Calculated properties

formula	symmetry	functional	result
Zr2B	Cmcm	r2SCAN meta-GGA	permittivity at 633 nm (ε1) -2.9; permittivity at 633 nm (ε2) 16
TiMo2Ga	Ama2	r2SCAN meta-GGA	mean interband ε2 from 800 to 2500 nm 50
α-PbO2-type GeO2	Pbcn	r2SCAN meta-GGA	mean Bader basin volume (Ge) 6.0 Å³; mean Bader basin volume (O) 10.7 Å³
BaMgAl2Si	Imm2	r2SCAN meta-GGA	interband ε2 (0.5 eV) 45; interband ε2 (0.75 eV) 26; interband ε2 (1 eV) 21; interband ε2 (1.25 eV) 21; interband ε2 (1.5 eV) 19; interband ε2 (2 eV) 22
NiRh6Ir5	Cmmm	r2SCAN meta-GGA	colour CIELAB (L*) 91; colour CIELAB (a*) -1; colour CIELAB (b*) 2; colour CIELAB (C*) 2
Na₂Cu₂MgSe₄	No. 12	HSE06 hybrid DFT	theoretical band gap 0.00 eV
Sc₂FeSn₆	No. 65	r2SCAN meta-GGA	electrons per atom (filled shells, Sc 3d) 1.9; band centre from the Fermi level (filled shells, Sc 3d) -1.66 eV; electrons per atom (filled shells, Fe 3d) 6.8; band centre from the Fermi level (filled shells, Fe 3d) -2.68 eV; electrons per atom (filled shells, Sn 5s) 1.5; band centre from the Fermi level (filled shells, Sn 5s) -7.43 eV
C₆H₆N₄Ni	No. 60	r2SCAN+rVV10	theoretical least direct gap 2.15 eV
Al₂SiSe	No. 122	r2SCAN meta-GGA	bulk over shear modulus 1.82; longitudinal sound speed 6.30 km/s; transverse sound speed 3.55 km/s; mean sound speed 3.95 km/s; Debye temperature 411 K; minimum lattice thermal conductivity 0.91 W/(m K)
Y₂MoC₂	No. 136	r2SCAN meta-GGA	mean Bader basin volume (Y) 15.9 Å³; mean Bader basin volume (Mo) 18.3 Å³; mean Bader basin volume (C) 15.6 Å³
Sc₃MgAl₂	No. 123	r2SCAN meta-GGA	interband ε2 (0.5 eV) 21; interband ε2 (0.75 eV) 20; interband ε2 (1 eV) 26; interband ε2 (1.25 eV) 30; interband ε2 (1.5 eV) 35; interband ε2 (2 eV) 24
BaCuMnS₃	No. 63	r2SCAN meta-GGA	nearest neighbours (Cu–S) 2.28 Å; nearest neighbours (Mn–S) 2.51 Å; nearest neighbours (Ba–S) 3.19 Å
CuIn₃As₂Se₂	No. 115	r2SCAN+rVV10	states at the Fermi level 0.004 per eV per atom
PdAu₄In₂	No. 65	r2SCAN meta-GGA	nearest neighbours (Au–Au) 2.79 Å; nearest neighbours (Au–In) 2.82 Å; nearest neighbours (Pd–In) 2.86 Å
FrAsO₂	No. 57	r2SCAN meta-GGA	mean Bader charge (Fr) 0.88 e; mean Bader charge (As) 1.65 e; mean Bader charge (O) -1.27 e
CaGeF4	Amm2	r2SCAN shifted to the HSE06 gap	onset of direct absorption at 1 per μm 6.03 eV; theoretical onset above band gap 0.83 eV; onset of direct absorption at 10 per μm 6.13 eV; direct absorption at 589 nm 0.00 per μm; efficiency of an ideal solar cell 0.5 μm thick by direct absorption 0.0 %
LiBaCeO3	Cmcm	r2SCAN+U	mean electron mass 0.62 m_e
CuCrSe4	P21/c	r2SCAN meta-GGA	electrons per atom (filled shells, Cu 3d) 9.7; band centre from the Fermi level (filled shells, Cu 3d) -2.47 eV; electrons per atom (filled shells, Cr 3d) 4.8; band centre from the Fermi level (filled shells, Cr 3d) -2.99 eV; electrons per atom (filled shells, Se 4p) 4.4; band centre from the Fermi level (filled shells, Se 4p) -4.31 eV
BaNi₂Sb₂	No. 12	r2SCAN meta-GGA	mean Bader basin volume (Ba) 26.9 Å³; mean Bader basin volume (Ni) 15.7 Å³; mean Bader basin volume (Sb) 28.9 Å³
Ba₄Mn₃O₁₀	No. 64	r2SCAN+U shifted to the HSE06 gap	refractive index at long wavelengths 2.18; electronic permittivity 4.75; refractive index at 589 nm 2.27; birefringence at long wavelengths 0.071; birefringence at 589 nm 0.077; Abbe number 18
CmHAt₂	No. 194	r2SCAN+rVV10	largest spin moment within a sphere 6.44 μB
LiLuIn₂F₆	No. 225	r2SCAN meta-GGA	energy above hull 144 meV/atom; cohesive energy 4.61 eV/atom; density 5.78 g/cm³
LaYTe₂	No. 160	r2SCAN+rVV10	states at Fermi level with spin-orbit coupling 0.36 per eV per atom
La₃MgCu₃	No. 63	r2SCAN meta-GGA	states at the Fermi level 0.77 per eV per atom